{"formula": "a single Mg adatom on Pt(100)", "xc": "r2SCAN+rVV10", "nearest-neighbor Pt distance at the lowest-energy site [Å]": 2.61, "adsorption height at the most stable site, measured from the clean surface's topmost atom [Å]": 1.72, "Bader charge at the most stable site [e]": 1.52, "unsigned Hirshfeld spin moment of the adatom in its ground-state adsorption site [μ_B]": 0.00}